{"formula": "Mn6/Mo(110)", "case": "lowest-energy 3D or upright configuration", "xc": "r2SCAN+rVV10", "shortest Mn-Mn distance within the cluster [Å]": 2.49, "shortest distance to a surface Mo atom [Å]": 2.54, "net Bader charge on the cluster [e]": 0.72, "net Hirshfeld spin moment on the cluster [μB]": 7.6, "adhesion energy against the free cluster frozen in this shape (positive if bound) [eV]": 13.58}